Compound	System	Functional	Remark	Segregation energy from a substitutional site in bulk Ir (negative if bound) (most stable site) [eV]
Ta at the fcc Ir Σ7 (321)[-111] symmetric tilt GB	areal solute density 1/0.83 nm⁻²	r2SCAN meta-GGA	this method missed its lab check	-0.16